{"compound": "the reaction Ru(dmbd)* → Ru(CH3C(CH)C(CH2)CH3)* + H* on Ru(10-11)", "system": "dmbd: 2,3-dimethylbutadiene", "method": "rev-vdW-DF2", "breaking C-H bond distance at the TS [Å]": 1.61, "abs(ν_imag) at the TS, rigid slab [cm^-1]": 814, "Q_ads^TS (Bader, net) [e]": -0.37, "zero-point energy contribution to the forward activation barrier [eV]": -0.15}
{"compound": "amorphous InGaZnO4", "system": "In atom (neighbours O at 2.04, 2.07, 2.08, 2.19 and 2.27 Å; nearest metal Ga at 2.92 Å; 2.31 Å from the defect) at an O vacancy (charge +2; the missing O was bonded to 2 In and 1 Ga; nearest metals In at 2.3 Å, Ga at 2.9 Å, In at 3.0 Å, Ga at 3.7 Å and Ga at 3.8 Å)", "method": "HSE06 on r²SCAN geometries", "remark": "such values missed their lab check, which had only other elements; a learned potential made the glass", "¹¹⁵In quadrupole coupling C_Q (eQV_zz/h) [MHz]": -323, "quadrupole asymmetry parameter η": 0.49}
{"compound": "α-cristobalite SiO2(101) surface with 4.9 single silanol groups per nm²", "system": "adsorbed product of the step O-Mo(NtBu)2(NMe2)* + H2O → O-Mo(NtBu)2(OH)* + HNMe2 (earlier: Mo(NtBu)2(NMe2)2 binds at O-H and loses NMe2 as HNMe2), coverage 0.61 per nm²", "method": "r²SCAN on r²SCAN+rVV10 geometries", "remark": "the product may have lower forms", "vacuum level with the adsorbate relative to that of the adsorbate-free surface [eV]": -0.68}
{"compound": "Si(CH3)2(CHCH2) on the (111) surface of copper", "method": "r²SCAN+rVV10//rev-vdW-DF2", "remark": "the same calculation in rev-vdW-DF2 missed its lab check", "ΔE_form with CH4, SiH4 and H2 gases as the energy reference [eV]": 2.05}
{"compound": "Si", "space_group": "Fd-3m", "system": "B on Si's site at the extrinsic stacking fault on (111), charge -1", "method": "r²SCAN (VASP)", "remark": "not checked against measurements", "E_seg at the site nearest the fault plane, negative for binding [eV]": 0.014, "segregation energy at the lowest-energy site near the fault (negative = bound) [eV]": 0.012}
{"compound": "CH3CO on the (0001) surface of cobalt", "method": "RPBE//rev-vdW-DF2", "remark": "the same calculation in rev-vdW-DF2 missed its lab check", "ΔE_form with CH4, H2O and H2 gases as the energy reference [eV]": 2.83}
{"compound": "OH adsorbed on fluorinated monoclinic HfO2(001), with 7.6 bridging F per nm²", "system": "coverage 0.95 per nm², intact", "method": "r²SCAN+rVV10", "remark": "one of several forms of this termination; the surface is metastable, as it has a lower form", "total Bader charge summed over the adsorbate atoms, net of nuclear charge [e]": -0.28, "vacuum-level change caused by the adsorbate [eV]": -0.28, "absolute Hirshfeld spin moment of the adsorbate [μ_B]": 0.55}
{"compound": "gaseous SiH2(NEtMe)", "system": "name: (ethylmethylamido)dihydridosilicon", "method": "ωB97X-D3(BJ)", "Si Hirshfeld charge [e]": 0.19, "Hirshfeld charge q per single-atom H ligand on the central Si [e]": -0.08, "NMeEt ligand charge (Hirshfeld) [e]": -0.03, "Si Hirshfeld spin population": 0.69, "Hirshfeld spin population per terminal H on the central Si": 0.06, "sum of Hirshfeld atomic spin populations over the ethylmethylamido ligand": 0.19}